Calculated properties

r2SCAN gives a thin (101)-oriented layer of SrNi4Sn2 (ca. 8 Å thick) an electronic density of states near the Fermi level (within about 0.2 eV) of 0.710 states/eV per atom.
r²SCAN+rVV10 gives hexagonal MgZrAl in P-62m an electronic density of states near the Fermi level (within about 0.2 eV) of 0.487 states/eV per atom.
r2SCAN predicts that rhombohedral Mg4Pt2PdAu in R-3m has an electronic density of states near the Fermi level (within about 0.2 eV) of 0.345 states/eV per atom.
PBEsol predicts that orthorhombic Ta5W in Cmmm has an electronic density of states near the Fermi level (within about 0.2 eV) of 1.110 states/eV per atom.